r²SCAN with semicore states gives a Zn atom (bonded to 4 O at 1.92 to 2.03 Å) (the 2nd highest in coupling of 3 such) in amorphous In-Zn oxide (In:Zn = 1:1) (defect-free, quenched sample 7) (remark: such values missed their lab check; a learned potential made the glass) a quadrupole coupling C_Q of ⁶⁷Zn of -15.9 MHz.
LAK on r²SCAN geometries gives a Zn atom (bonded to 3 O; to 4 O without the defect; 3.75 Å from the defect) at an O vacancy holding two H (charge 0; as two H on metals; the missing O was bonded to 1 Ga and 3 Zn; nearest metals Zn at 2.0 Å, Ga at 2.2 Å, Zn at 2.3 Å, Zn at 2.3 Å and Ga at 3.3 Å) in amorphous Ga-Zn oxide (Ga:Zn = 1:2) (remark: such values missed their lab check; a learned potential made the glass) a quadrupole coupling C_Q of ⁶⁷Zn of 55.5 MHz.
HSE06 on r²SCAN geometries gives a Zn atom (neighbours O at 1.97, 2.00 and 2.00 Å; H at 1.57 Å; nearest metal Ga at 2.70 Å; 1.57 Å from the defect) at an O vacancy holding one H (charge -1; as H on metal; the missing O was bonded to 1 Ga and 3 Zn; nearest metals Zn at 1.7 Å, Ga at 1.7 Å, Zn at 1.8 Å, Zn at 2.1 Å and Zn at 3.7 Å) in amorphous Ga-Zn oxide (Ga:Zn = 1:1) (remark: such values missed their lab check; a learned potential made the glass; it may ionize in a larger cell; metals trap two of the electrons) a quadrupole coupling C_Q of ⁶⁷Zn of 31.4 MHz and a field-gradient asymmetry η of 0.72.
LAK on r²SCAN geometries gives a Zn atom (bonded to 5 O; 3.56 Å from the defect) at interstitial H (charge -1; as H on metal; nearest metals Zn at 1.7 Å, Zn at 1.7 Å, Ga at 2.6 Å, Ga at 3.0 Å and Zn at 3.6 Å) in amorphous InGaZnO_x (In/Ga/Zn molar ratio 1/3/2) (remark: such values missed their lab check; a learned potential made the glass; usually not the lowest form at this charge) a quadrupole coupling C_Q of ⁶⁷Zn of -19.9 MHz.
LAK on r²SCAN geometries predicts that a Zn atom (bonded to 4 O at 1.92 to 2.04 Å) in amorphous In-Ga-Zn oxide (In:Ga:Zn = 1:3:6) (defect-free, quenched sample 5) (remark: such values missed their lab check; a learned potential made the glass) has a quadrupole coupling C_Q of ⁶⁷Zn of 22.1 MHz.
LAK on r²SCAN geometries gives a Zn atom (bonded to 3 O; 3.94 Å from the defect) at an O vacancy holding one H (charge +1; as H on metal; the missing O was bonded to 1 In and 3 Zn; nearest metals Zn at 1.8 Å, In at 2.1 Å, Zn at 2.5 Å, Zn at 2.6 Å and Zn at 2.9 Å) in amorphous In-Zn-O with In:Zn = 1:3 (remark: such values missed their lab check; a learned potential made the glass) a quadrupole coupling C_Q of ⁶⁷Zn of 48.2 MHz.
r2SCAN meta-GGA gives a Zn atom (bonded to 3 O; to 4 O without the defect; 2.32 Å from the defect) at interstitial H (charge -1; as a hydroxyl; nearest metals Zn at 2.2 Å, Zn at 2.3 Å, Zn at 2.4 Å, Zn at 2.4 Å and Zn at 2.5 Å) in amorphous In-Zn oxide (In:Zn = 1:5) (remark: such values missed their lab check; a learned potential made the glass; metals trap two of the electrons, and in HSE06 such forms are almost never as stable as charge +1; includes a lasting rearrangement of the glass) a quadrupole coupling C_Q of ⁶⁷Zn of -19.0 MHz and a field-gradient asymmetry η of 0.40.
LAK on r²SCAN geometries predicts that a Zn atom (bonded to 4 O; 2.49 Å from the defect) at interstitial H (charge -1; as a hydroxyl; nearest metals Zn at 2.5 Å, Zn at 2.5 Å, Ga at 2.6 Å, Ga at 2.6 Å and Ga at 2.9 Å) in amorphous InGaZnO_x (In/Ga/Zn molar ratio 1/2/1) (remark: such values missed their lab check; a learned potential made the glass; metals trap two of the electrons, and in HSE06 such forms are almost never as stable as charge +1; includes a lasting rearrangement of the glass; the sign means little, as η is near 1) has a quadrupole coupling C_Q of ⁶⁷Zn of 10.8 MHz.
LAK on r²SCAN geometries predicts that a Zn atom (bonded to 4 O; 2.75 Å from the defect) at interstitial H (charge -1; as a hydroxyl; nearest metals In at 2.5 Å, Zn at 2.7 Å, Zn at 2.7 Å, In at 3.6 Å and Ga at 3.6 Å) in amorphous InGaZnO4 of low density (4.75 g/cm³) (remark: such values missed their lab check; a learned potential made the glass; metals trap two of the electrons, and in HSE06 such forms are almost never as stable as charge +1) has a quadrupole coupling C_Q of ⁶⁷Zn of 35.6 MHz.
LAK on r²SCAN geometries predicts that a Zn atom (bonded to 4 O; 3.83 Å from the defect) at interstitial H (charge -1; as H on metal; nearest metals In at 1.9 Å, In at 2.0 Å, Zn at 2.5 Å, In at 3.0 Å and In at 3.6 Å) in amorphous InGaZnO_x (In/Ga/Zn molar ratio 10/1/1) (remark: such values missed their lab check; a learned potential made the glass; usually not the lowest form at this charge) has a quadrupole coupling C_Q of ⁶⁷Zn of 20.1 MHz.
HSE06 on r²SCAN geometries predicts that a Zn atom (bonded to 4 O; 2.21 Å from the defect) at interstitial H (charge -1; as a hydroxyl; nearest metals Zn at 2.2 Å, Zn at 2.5 Å, Ga at 2.5 Å, Ga at 2.7 Å and Ga at 2.7 Å) in amorphous Ga-Zn-O with Ga:Zn = 2:1 (remark: such values missed their lab check; a learned potential made the glass; the structure isn't a minimum in HSE06; metals trap two of the electrons; includes a lasting rearrangement of the glass) has a quadrupole coupling C_Q of ⁶⁷Zn of 25.6 MHz.
r2SCAN meta-GGA predicts that a Zn atom (bonded to 5 O; to 4 O without the defect; 2.54 Å from the defect) at interstitial H (charge -1; as a hydroxyl; nearest metals Zn at 2.2 Å, In at 2.5 Å, Zn at 2.5 Å, Zn at 2.6 Å and Zn at 2.7 Å) in amorphous In-Zn-O with In:Zn = 1:2 (remark: such values missed their lab check; a learned potential made the glass; it may ionize in a larger cell; metals trap two of the electrons, and in HSE06 such forms are almost never as stable as charge +1; includes a lasting rearrangement of the glass) has a quadrupole coupling C_Q of ⁶⁷Zn of -12.4 MHz and a field-gradient asymmetry η of 0.78.
LAK on r²SCAN geometries gives a Zn atom (bonded to 4 O at 1.89 to 2.22 Å) in amorphous InGaZnO_x (In/Ga/Zn molar ratio 1/4/1) (quenched structure 5, no defects) (remark: such values missed their lab check; a learned potential made the glass) a quadrupole coupling C_Q of ⁶⁷Zn of 42.7 MHz.
HSE06 on r²SCAN geometries gives a Zn atom (bonded to 5 O; 2.96 Å from the defect) at interstitial H (charge +1; as a hydroxyl; nearest metals Ga at 2.3 Å, Ga at 2.5 Å, Ga at 2.5 Å, Ga at 2.9 Å and Zn at 3.0 Å) in amorphous InGaZnO_x (In/Ga/Zn molar ratio 2/3/1) (remark: such values missed their lab check; a learned potential made the glass; includes a lasting rearrangement of the glass) a quadrupole coupling C_Q of ⁶⁷Zn of -23.4 MHz.
r²SCAN with semicore states predicts that a Zn atom (bonded to 4 O at 1.90 to 2.05 Å) in amorphous In-Ga-Zn oxide (In:Ga:Zn = 2:1:3) (defect-free, quenched sample 7) (remark: such values missed their lab check; a learned potential made the glass) has a quadrupole coupling C_Q of ⁶⁷Zn of -19.8 MHz.
r²SCAN with semicore states gives a Zn atom (bonded to 4 O at 1.90 to 2.08 Å) in amorphous In-Ga-Zn oxide (In:Ga:Zn = 5:1:6) (defect-free, quenched sample 7) (remark: such values missed their lab check; a learned potential made the glass) a quadrupole coupling C_Q of ⁶⁷Zn of -25.0 MHz.